FeAlGe (space group P4/nmm), +2.25% shear strain between [110] and [001]; r2SCAN meta-GGA; density of states within about 0.2 eV of the Fermi level: 0.518 states/eV per atom; energy relative to the unstrained cell: 1.623 meV/atom; shear stress: 1.647 GPa
Ag2CdPbS2Se2 (space group Fmm2, #42); AM05; density of states within about 0.2 eV of the Fermi level: 0.292 states/eV per atom
ScRhZn4 (space group F-43m); DFT-LDA; mean electron effective mass: 1.74 m_e
Ba2LaNbO6 (space group C2/m, #12); r2SCAN meta-GGA; calculated band gap: 3.6 eV
ZrPtGe (space group P63mc); HSE06 hybrid DFT (remark: without LO-TO splitting); highest zone-center phonon frequency: 240 cm-1
LaCo2B2 (space group I4/mmm, #139), ε_biax = -3% in the (001) plane; HSE06 hybrid DFT (remark: without LO-TO splitting); highest zone-center phonon frequency: 653 cm-1
SbTe3 (space group P4/mmm); N12-SX; calculated band gap: 0.0 eV
YZr4O9 (space group P1, #1), pressure: 10 GPa; PET-OMat-S (machine-learned potential); lowest optical phonon at the zone centre (negative if imaginary): 111.1 cm⁻¹
ScTi2B6 (space group P6/mmm); DFT (PBEsol) (remark: without LO-TO splitting); highest zone-center phonon frequency: 911 cm-1
LiVCoAl (space group F-43m, #216); vdW-DF-cx (remark: doubtful: the gap is so narrow that the bands may be inverted); hole mass (harmonic mean over directions): 0.379 m_e
HgZnSi2P4 (space group I-4, #82); DFT (PBEsol); bulk modulus: 89 GPa
Hf2PbC (space group P63/mmc), +0.75% biaxial strain in the (0001) plane; HSE06 hybrid DFT; density of states within about 0.2 eV of the Fermi level: 0.316 states/eV per atom; energy relative to the unstrained cell: 2.033 meV/atom; mean in-plane stress, positive in tension: 2.349 GPa
Fr3CsPt2H4 (space group Amm2, #38), ε_biax = +1.5% in the (100) plane; HISS (remark: without LO-TO splitting); highest zone-center phonon frequency: 1968 cm-1
SiGeO4 (space group P2221, #17), superlattice period 2 + 2; HSE06+BSE; binding energy of the lowest direct exciton: 1.680 eV; energy of the lowest bright exciton: 4.830 eV; refractive index at 589 nm with excitons: 1.625
CaNi2P2 (space group I4/mmm, #139); PBEsol+SOC; density of states within about 0.4 eV of the Fermi level: 0.496 states/eV per atom
HfTiGe4 (space group Amm2, #38), +2.4% equibiaxial strain in (001), other strain components zero; r2SCAN meta-GGA (remark: without LO-TO splitting); highest zone-center phonon frequency: 228 cm-1